{"formula": "Te-I", "case": "Ru_i center", "xc": "DD-RSH-CAM", "distance from the Ru atom to its nearest neighbour, Te (charge +2) [Å]": 2.54, "distance from the Ru atom to its nearest neighbour, Te (charge +1) [Å]": 2.54, "distance from the Ru atom to its nearest neighbour, Te (charge 0) [Å]": 2.59, "distance from the Ru atom to its nearest neighbour, Te (charge -1) [Å]": 2.51}